DFT results

formula & space group & system & method & result \\
\hline
TaW$_3$Se$_8$ & No. 25 & (010) plane strained biaxially by +1.5% & GFN1-xTB (tight binding) & N(E) within ~0.4 eV of E$_F$ 0.279 states/eV per atom; ΔE vs. the undeformed cell 4.952 meV per atom; mean in-plane stress σ$_∥$ (positive = tensile) 2.795 GPa \\
WTiMo2Te8 & Pmm2 & +1.5% uniaxial strain along [100], other dimensions held & rev-vdW-DF2 & N(E) within ~0.4 eV of E$_F$ 0.439 states/eV per atom; ΔE vs. the undeformed cell 1.843 meV per atom; axial stress under uniaxial loading (tensile positive) 1.633 GPa \\
Mg$_{10}$TlIn & No. 5 & (001) plane strained biaxially by -3.6% & GGA-PBE & N(E) within ~0.4 eV of E$_F$ 0.395 states/eV per atom; mean in-plane stress σ$_∥$ (positive = tensile) -1.784 GPa \\
LiPdGaF6 & P-31c & +2% biaxial strain in the (0001) plane, other dimensions held & GGA-PBEsol & N(E) within ~0.4 eV of E$_F$ 0.558 states/eV per atom; ΔE vs. the undeformed cell 3.912 meV per atom; mean in-plane stress σ$_∥$ (positive = tensile) 3.469 GPa \\